{"compound": "near-interface C dangling bond (top-layer C_Si, three C–C back bonds) in model 4 of polar-face 4H-SiC/SiO2", "system": "0.9 Å into the 4H-SiC from interface 1, the Si face, (0001), of 4H-SiC against SiO2, total charge 0, reaction: among the atoms of C• + NH3, a step that breaks Si-N and forms C-N", "method": "r²SCAN+rVV10", "remark": "one path at one site in one model; not checked against measurements", "energy of the initial state relative to the neutral dangling bond alone and NH3 in the gas [eV]": -0.03}
{"compound": "amorphous oxide with a metal composition of In:Ga:Zn = 3:2:1", "system": "O atom (bonded to 2 In and 1 Ga; 3.56 Å from the defect) at interstitial H (charge +1; as a hydroxyl; nearest metals In at 2.6 Å, Ga at 2.6 Å, In at 2.8 Å, In at 3.1 Å and In at 3.1 Å)", "method": "r2SCAN", "remark": "such values missed their lab check; a learned potential made the glass; includes a lasting rearrangement of the glass", "quadrupole coupling C_Q of ¹⁷O [MHz]": 5.21, "field-gradient asymmetry η": 0.26}
{"compound": "substitutional nitrogen impurity (N_O) in an amorphous oxide of In and Ga in the atomic ratio 1:1", "system": "E_F = E_C, referenced to ½N2 and ½O2, O site with neighbors Ga (1.89 Å), Ga (1.92 Å), In (2.16 Å) and Ga (2.20 Å) in the pristine host", "method": "HISS", "remark": "a learned potential made the glass; not checked against measurements, and a related check on crystals missed; one site in one model; includes a lasting rearrangement of the glass", "formation energy (charge +1) [eV]": 6.31}
{"compound": "gas-phase dissociative electron attachment e⁻ + BiPh → Bi + Ph⁻", "method": "ωB97M-V//ωB97X-D3(BJ)", "remark": "not checked against measurements", "thermochemical threshold energy at 0 K [eV]": 1.20}
{"compound": "gas-phase dissociative electron attachment e⁻ + BCpCl2 → BCpCl + Cl⁻", "method": "B2GP-PLYP-D3(BJ)//ωB97X-D3(BJ)", "remark": "not checked against measurements", "thermochemical threshold energy at 0 K [eV]": 1.52}
{"compound": "monoclinic HfO2", "space_group": "P21/c", "system": "Ta interstitial (Ta_{i}), net magnetization 1 μB (q = +4), 0 μB (q = +3)", "method": "DD-r²SCAN", "remark": "the spin is unsure; an unsure charge correction; such values missed their lab check", "vertical emission energy if radiative (electron capture at charge +4) [eV]": 2.18, "vertical photoionization energy (electron release from charge +3) [eV]": 3.79}
{"compound": "O on S's site beside a vacancy of S across the layer in free-standing monolayer 2H-MoS2", "method": "dielectric-dependent range-separated hybrid r²SCAN", "remark": "such values missed their lab check", "transition level above valence band (+1/0) [eV]": 0.33, "transition level below conduction band (+1/0) [eV]": 2.43, "transition level relative to the vacuum level (+1/0) [eV]": -6.33, "transition level above valence band (0/-1) [eV]": 2.08, "transition level below conduction band (0/-1) [eV]": 0.68, "transition level relative to the vacuum level (0/-1) [eV]": -4.58}
{"compound": "gaseous Ru(allyl)Cl(CO)", "system": "name: (allyl)(carbonyl)chlororuthenium", "method": "r²SCAN-D4//ωB97X-D3(BJ)", "remark": "not checked against measurements", "vertical ionization energy [eV]": 8.43, "adiabatic ionization energy [eV]": 8.23, "vertical electron affinity [eV]": 0.68, "adiabatic electron affinity [eV]": 1.60, "anion vertical detachment energy [eV]": 2.86}